Compound & Space group & System & Method & Result \\
\hline
Cd2HgSeTe2 & C2 & P substituting for Te, 1 in 8 & DFT-LDA & computed widest DOS gap near the Fermi level E$_F$ 0.281 eV; computed HOMO-LUMO gap 0.000 eV \\
Sr-Ag compound SrAg$_4$ & I4/mmm & neutral silver monovacancy (5-fold site), calculated in a cell of 25 atoms & r²SCAN & DOS within ~0.4 eV of E$_F$ 0.334 states/eV per atom \\
Na$_3$LiS$_4$ (sodium lithium sulfide) & C222 & - & MACE-MPA-0 (machine-learned potential) & G$_H$ 8.72 GPa; Young's modulus (Voigt–Reuss–Hill average) 23.70 GPa; highest phonon frequency at q = 0 for the cell used in the calculation 479.7 cm-1; energy of mixing ΔE$_{mix}$ (reference states: LiS and NaS, both in space group I4/mmm) 14.23 meV/atom; Hill-averaged Poisson ratio 0.358; longitudinal acoustic velocity (polycrystalline average) 4.979 km s⁻¹ \\
Nb3V2CN4 & P3m1 & Ta substituting for Nb (site 1 of 3), 1 in 12 & N12 & DOS within ~0.4 eV of E$_F$ 0.419 states/eV per atom \\